DFT results

Q: What does RPBE on r2SCAN geometries give for a recoiling Si atom in SiGe (F-43m) (bonded to 4 Ge, 144-atom cell at 0 K, kicked about 3° off [-1-1-1], 68° from pointing at a bonded neighbour, on a line that passes 2.1 Å from the Ge atom 4.1 Å ahead, one trajectory after a recoil of 9.95 eV) (remark: not checked against measurements)?
A: The stored energy of the relaxed damage is 5.64 eV.

Q: What does r2SCAN molecular dynamics give for the N knock-on in AlN (P6_3mc) (wurtzite structure, bonded to 4 Al, 192-atom cell at 0 K, kicked along [0.19 0.81 -1 0.17], 14° from pointing at a bonded neighbour, on a line that passes 0.4 Å from the Al atom 1.8 Å ahead) (remark: not checked against measurements)?
A: The stored energy E_stored of the relaxed displacement damage from a primary knock-on atom of 61.6 eV is 9.60 eV.

Task: estimate the DFT (r2SCAN) result for a recoiling N atom in Si3N4 (β-Si3N4 structure, on a threefold axis, bonded to 3 Si, 182-atom cell at 0 K, kicked about 3° off [11-20], 22° from pointing at a bonded neighbour, on a line that passes 0.2 Å from the N atom 4.8 Å ahead, one trajectory after a recoil of 32.6 eV) (remark: not checked against measurements).
Answer: stored energy of the relaxed damage 9.69 eV

Q: What does DFT (r2SCAN) give for a recoiling O atom in Al2O3 (corundum structure, bonded to 4 Al, 190-atom cell at 0 K, kicked along [-0.77 -0.23 1 0.05], 53° from pointing at a bonded neighbour, on a line that passes 0.6 Å from the O atom 2.5 Å ahead, one trajectory after a recoil of 24.8 eV) (remark: not checked against measurements)?
A: The stored energy of the relaxed damage is 11.45 eV.